Formula; Space group; Theory; Result
MgO4SiV; Imma, no. 74; r²SCAN+U; "Λ50 (r2SCAN+U phonon BTE, 300 K) 65.6 nm; r2SCAN+U BTE 4ph share of heat-carrying phonon scattering at T = 300 K 3.0 %"
K3MoO4; P-1, no. 2; r²SCAN+U; "Λ50 (r2SCAN+U phonon BTE, 300 K) 8.9 nm; r2SCAN+U BTE 4ph share of heat-carrying phonon scattering at T = 300 K 14.6 %"
CaCu3O4; Pm-3n, no. 223; r²SCAN+U; "Λ50 (r2SCAN+U phonon BTE, 300 K) 57.9 nm; r2SCAN+U BTE 4ph share of heat-carrying phonon scattering at T = 300 K 4.0 %"
GeMnO6Sn; P4_2nm, no. 102; r²SCAN+U; "Λ50 (r2SCAN+U phonon BTE, 300 K) 89.2 nm; r2SCAN+U BTE 4ph share of heat-carrying phonon scattering at T = 300 K 2.6 %"
copper titanate; P-1, no. 2; r²SCAN+U; "Λ50 (r2SCAN+U phonon BTE, 300 K) 46.0 nm; r2SCAN+U BTE 4ph share of heat-carrying phonon scattering at T = 300 K 11.3 %; relative increase in r²SCAN+U κph at T = 300 K with isotope scattering switched off 0.5 %"
CrLi3O8P2; C2/m, no. 12; r²SCAN+U; "Λ50 (r2SCAN+U phonon BTE, 300 K) 21.1 nm; r2SCAN+U BTE 4ph share of heat-carrying phonon scattering at T = 300 K 14.1 %"
AgCu2NaO4; P-1, no. 2; r²SCAN+U; "Λ50 (r2SCAN+U phonon BTE, 300 K) 25.4 nm; r2SCAN+U BTE 4ph share of heat-carrying phonon scattering at T = 300 K 7.5 %"
HfVO3; Pnma; r²SCAN+U; "Λ50 (r2SCAN+U phonon BTE, 300 K) 37.2 nm; r2SCAN+U BTE 4ph share of heat-carrying phonon scattering at T = 300 K 4.0 %"